With DFT-r2SCAN, we obtain for GeIrSe (P21/c, #14) a heat of formation of -0.51 eV/atom.
With r2SCAN+rVV10, we obtain for Rb3ErY2Se6 (C2/m, #12) a heat of formation of -2.04 eV/atom.